BEEF-vdW run on CdP2Pb (I-42d, no. 122) finished: lowest zone-centre optic mode frequency (negative when imaginary) = 46.65 cm^-1
HSE06 run on ordered ZnHf0.5Ti0.5O3 (R3, no. 146) finished: lowest zone-centre optic mode frequency (negative when imaginary) = 100.4 cm^-1
PBEsol run on ScSnTe (P4/nmm, no. 129) finished: lowest zone-centre optic mode frequency (negative when imaginary) = 40.59 cm^-1
PBEsol run on ordered AlAs0.25Sb0.75 (R3m, no. 160) finished: lowest zone-centre optic mode frequency (negative when imaginary) = 41.91 cm^-1
PBEsol run on ScZr3Ge2 (P-4m2) finished: lowest zone-centre optic mode frequency (negative when imaginary) = 107.4 cm^-1, phonon-induced electrical resistivity parallel to the basal plane at 300 K = 49.76 μΩ cm, e-ph resistivity at 300 K (I ∥ c) = 102.0 μΩ cm, e-ph coupling constant = 0.628, 300 K electron mean free path = 2.740 nm
PET-OMat-S (machine-learned potential) run on Au6Hg2Pt3Zn (Cmm2, no. 35) finished: lowest zone-centre optic mode frequency (negative when imaginary) = 39.80 cm^-1
PET-OMat-S+D3(BJ) (machine-learned potential) run on CuGaSeTe (I2_12_12_1, no. 24), (100) biaxial strain, ε = +0.8% finished: lowest zone-centre optic mode frequency (negative when imaginary) = 48.29 cm^-1
r²SCAN run on HfO6ScTa (P4_2nm, no. 102), +4.5% [100] uniaxial strain finished: lowest zone-centre optic mode frequency (negative when imaginary) = 60.79 cm^-1, average electronic part of the relative permittivity = 4.668, zero-frequency electronic refractive index (directional average) = 2.160